Hg3TeI4 (P1) by r2SCAN -> density 6.23 g/cm³, energy above competing phases 9 meV/atom, cohesive energy 1.42 eV/atom [measured: Hg3TeI4 (cubic, F-43m): density = 7.03 g/cm³ (experimental; cation-deficient cell Hg2.48Te0.8I3.2)]
Fe2NiPd2Pt3 (Pmmm) by r2SCAN -> density 14.33 g/cm³, energy above competing phases 33 meV/atom, cohesive energy 5.13 eV/atom, states at Fermi level 0.63 per eV per atom